Calculated properties

Crystal & System & Functional & Remark & ⁷⁵As isotropic hyperfine coupling constant a$_{iso}$ [MHz] & b(⁷⁵As) (anisotropic hf term, A∥ = a + 2b) [MHz] \\
\hline
cubic GaAs & C-vacancy pair (C$_\text{As}$–V$_\text{As}$), charge -1, spin 1/2, about C1 symmetry, nucleus: As with 4 Ga at 2.44 to 2.51 Å, 2.48 Å from the atom with the most spin & r2SCAN on HSE06 geometries & this charge is never the stable one; the isotropic part lacks core polarization; in a test radical the isotropic part was over 25% off the all-electron value & 123 & 18.2 \\